PET-OMat-S (machine-learned potential) predicts that AlCuCoV (space group #99) has a compression modulus of 154 GPa.
PBEsol+D3(BJ) predicts that Ga₃P₂As (space group #115) has a ΔEf of -0.31 eV/atom.
PBE predicts that CuLiAg₂Ti₄ (space group #99) (2 + 2 superlattice) has an average volume per atom of 16.7 Å3/atom.
PET-MAD-S 1.6 (machine-learned potential) gives ordered CdS₀.₅Te₀.₂₅Se₀.₂₅ (space group #115) (1 + 1 superlattice) a ΔEf of -0.73 eV/atom.
PBE+D3(BJ) gives a two-dimensional (2D) nanosheet of ordered AlSe₀.₅S₀.₅ (two layers, turned 180°, Se over S) an adhesion energy between the two layers of 0.191 J m-2.
revPBE+D3(BJ) predicts that Cd₂MgCaCl₈ (space group #11) (2 + 2 superlattice) (remark: doubtful: it includes the strain energy of another functional's geometry) has a ΔEf of -1.73 eV/atom.
PBE predicts that H₂Cd₂O₂BrCl (space group #156) (3 + 3 superlattice) has a hole effective mass (harmonic mean over directions) of 0.923 m_e.
LDA gives body-centered cubic W a N(E) within ~0.4 eV of EF of 0.486 states/eV per atom.
RPBE predicts that half-Heusler NiTiGe has a hole effective mass (harmonic mean over directions) of 0.864 m_e.
r2SCAN gives ordered HgTe₀.₅Se₀.₅ (space group #156) (4 + 4 superlattice) an average volume per atom of 32.6 Å3/atom.
PBE gives NiPdGeSi (space group #6) a ΔEf of -0.44 eV/atom.
MS2 gives anti-ThCr2Si2-type BiLa₂O₂ (remark: doubtful) a N(E) within ~0.4 eV of EF of 0.158 states/eV per atom.